At the DFT-r2SCAN level, the (001) facet of NiScP [#62] (14.0-Å-thick slab) shows an electron work function of 2.87 eV.
According to DFT (LDA), the (110) facet of GaAu [#62] (9.3-Å-thick slab) has an electron work function of 4.59 eV.
In the lab, Fe (Im-3m) shows a work function of 4.4 eV ((001) face, approximate value). According to DFT-r2SCAN, the (001) surface of A15 Fe [Pm-3n] (5.0 Å film) has an electron work function of 3.86 eV.
According to DFT-PBEsol, the (010) facet of Bi2In2Ba2P [#12] (6.5-Å-thick slab) has an electron work function of 3.73 eV.
According to TM, the (110) facet of SnZnRhIr [#216] (4.4-Å-thick slab) has an electron work function of 4.79 eV.
At the DFT-HSE06 level, the (100) facet of SnAg3La4 [#139] (5.4-Å-thick slab) shows an electron work function of 2.80 eV.
At the DFT-r2SCAN level, a thin film exposing the (010) face of copper germanium telluride (thickness: approx. 13 Å) shows an electron work function of 4.65 eV.
At the TM level, the (101) facet of Al3CuPd2 [#123] (8.6-Å-thick slab) shows an electron work function of 4.45 eV.
According to rev-vdW-DF2, a freestanding sheet of NbHf2Te2 [#139] (2-layer-thick film) has an electron work function of 4.12 eV.
According to DFT-HSE06, a thin film exposing the (100) face of NiCoLaP2 (thickness ~8 Å, Sc replacing the outermost La atoms) has an electron work function of 4.54 eV.
At the HISS level, the (100) facet of Al3Ru4Mo [#139] (4.2-Å-thick slab) shows an electron work function of 4.70 eV.
According to SG4, the (10-11) facet of InPd6La2 [#164] (11.6-Å-thick slab) has an electron work function of 2.76 eV.
At the DFT-r2SCAN level, the (010) facet of ordered Sb2Se1.5Te1.5 [#71] (9.1-Å-thick slab) shows an electron work function of 4.32 eV.
At the DFT-r2SCAN level, the (110) facet of AlMn2Mo [#225] (6.2-Å-thick slab) (remark: doubtful) shows an electron work function of 4.52 eV.
According to v2-sregTM, the (100) facet of CuPdHfSi2 [#119] (5.6-Å-thick slab) has an electron work function of 4.70 eV.
At the r2SCAN+SOC level, the (010) facet of AlZr2Si2 [#15] (5.2-Å-thick slab) (remark: doubtful: the k-mesh, or the interpolation on it, may be too coarse) shows an electron work function of 3.85 eV.
According to DFT (LDA), a freestanding sheet of AlNi5Se2 [#139] (3-layer-thick film) has an electron work function of 4.72 eV.
At the DFT-HSE06 level, a thin film exposing the (100) face of CuAgW (thickness ~11 Å, Ru replacing the outermost Ag atoms) shows an electron work function of 4.64 eV.
At the DFT-HSE06 level, the (100) facet of WTa8 [#139] (14.7-Å-thick slab) shows an electron work function of 3.77 eV.
At the r2SCAN+D3(BJ) level, the (101) facet of Ag4PdCa5 [#123] (10.6-Å-thick slab) shows an electron work function of 3.18 eV.
At the DFT-PBEsol level, the (010) facet of NiY2P [#38] (11.6-Å-thick slab) shows an electron work function of 3.62 eV.
At the BEEF-vdW level, the (001) facet of Cu2Ti3O [#213] (6.6-Å-thick slab) shows an electron work function of 4.00 eV.
According to WC, the (10-11) facet of Sn3Ag2Au3 [#193] (11.2-Å-thick slab) has an electron work function of 4.33 eV.
At the r2SCAN+SOC level, the (001) facet of Ir2ZrSi [#63] (6.9-Å-thick slab) shows an electron work function of 4.60 eV.